DFT results

Within r²SCAN+rVV10, PtRhSb (No. 62) is found to have a formation energy from the elements of -0.31 eV/atom. HfN₂Zr (No. 166) was studied in GGA-PBEsol, where its electrical resistivity at 300 K equals 12.5 micro-ohm cm. HfO₁₂Ti₅ (No. 65) was studied in r²SCAN with independent particles and HSE06's gap, at long wavelengths, where its zero-frequency birefringence at the independent-particle level equals 0.190 and its static refractive index in the independent-particle approximation equals 2.37. Within r²SCAN+rVV10, Sr4Sb2Se (Pbam) is found to have a ρ of 4.28 g/cm^3, a signed distance to the hull of all other phases (positive above) of 93 meV/atom and a cohesive energy per atom of 3.78 eV/atom. Within r²SCAN, MgNa₃P (No. 164) is found to have a bulk elastic modulus of 13 GPa. CaO₆V₂ (No. 12) (temperature: 300) was studied in r²SCAN+U, where its r²SCAN+U Boltzmann transport lattice thermal conductivity κ_lat along [001] at 300 K equals 3.23 W/(m K). CoCu₂Ni (No. 187) was studied in r²SCAN, where its shear modulus G equals 71 GPa and its E-modulus equals 190 GPa. Within r²SCAN+rVV10, the (01-15) Cl₂NiSe₂W surface (No. 156) (remark: may be polar) is found to have a surface energy of 0.70 J/m². GaIn₆ (No. 57) was studied in r²SCAN, where its formation energy from the elements equals 0.02 eV/atom. the (111) Pd₆YZr surface (No. 225) was studied in r²SCAN, where its surface energy equals 1.71 J/m². the (112) Ca₂NaOSb surface (No. 123) was studied in r²SCAN+rVV10, where its surface energy equals 0.99 J/m². Within GGA-PBEsol, Ca3MgAg3 (Cmcm) is found to have a ρ of 4.39 g/cm^3, a signed distance to the hull of all other phases (positive above) of 13 meV/atom and a density of states at the Fermi energy of 0.58 per eV per atom.